First-principles data

## KAgO (I4/mmm), F on O's site
HSE06 results
transition level above valence band (+1/0): 2.01 eV
transition level below conduction band (+1/0): 0.93 eV
transition level above valence band (0/-1): 2.42 eV
transition level below conduction band (0/-1): 0.52 eV

## YbPd₂Si₂(101) surface (I4/mmm), half a layer of Yb termination above Pd
r2SCAN results
work function: 3.04 eV

## ordered crystalline indium gallium zinc oxide, migration of the sodium interstitial, q = +1
RPA+ on r2SCAN's orbitals results
remark: this method missed its lab check
migration barrier (along [0 1 0]): 0.79 eV

## ordered Sr₀.₅Ca₀.₅O(21-34) surface (R-3m), SrCaO₂ termination above SrCaO₂
r2SCAN results
filled surface states above valence top: 0.23 eV
empty surface states below conduction bottom: 0.68 eV
tensile surface stress averaged over directions: 0.8 N/m